First-principles data

A P dopant on a N site neighboring H at an interstitial site (P_{N}–H_{i}) in wurtzite gallium nitride (spin magnetic moments of 1 and 0 μB in charge states 0 and -1, respectively, metastable in charge state 0) was studied in DFT-HSE06 (remark: one charge is never the lowest (negative U)), where its mass-weighted atomic displacement between the relaxed 0 and -1 charge states equals 1.84 amu^½ Å and its largest shift in atomic position between the relaxed 0 and -1 charge states equals 0.20 angstrom. Within DFT-HSE06, a S dopant on an As site neighboring H at an interstitial site (S_{As}–H_{i}) in zinc-blende gallium arsenide (space group F-43m) (spin magnetic moments of 0 and 1 μB in charge states +2 and +1, respectively, metastable in charge state +1) (remark: one charge is never the lowest (negative U); the pair isn't bound at some charges) is found to have a mass-weighted atomic displacement between the relaxed +2 and +1 charge states of 3.04 amu^½ Å and a largest shift in atomic position between the relaxed +2 and +1 charge states of 0.23 angstrom. Ge on Si's site next to interstitial Na in α-quartz SiO2 (space group P3221) (net spin 0 μB at charge +1 and 1 μB at charge 0, in a metastable form at charge +1) was studied in HISS (remark: one charge is never the lowest (negative U)), where its mass-weighted atomic displacement between the relaxed +1 and 0 charge states equals 8.16 amu^½ Å and its largest shift in atomic position between the relaxed +1 and 0 charge states equals 0.83 angstrom. Within DD-r2SCAN, a N dopant on a C site neighboring an O dopant on a C site (N_{C}–O_{C}) in 4H-silicon carbide (C h site and C k site, spin polarization 1 μB at q=0, 0 μB at q=-1, metastable atomic arrangement at q=-1) (remark: one charge is never the lowest (negative U)) is found to have a mass-weighted atomic displacement between the relaxed 0 and -1 charge states of 2.66 amu^½ Å and a largest shift in atomic position between the relaxed 0 and -1 charge states of 0.29 angstrom. Cu on Al's site in alpha-Al2O3 (space group R-3c) (net spin 2 μB at charge 0 and 1 μB at charge -1) was studied in DD-r2SCAN, where its mass-weighted atomic displacement between the relaxed 0 and -1 charge states equals 1.49 amu^½ Å and its largest shift in atomic position between the relaxed 0 and -1 charge states equals 0.12 angstrom.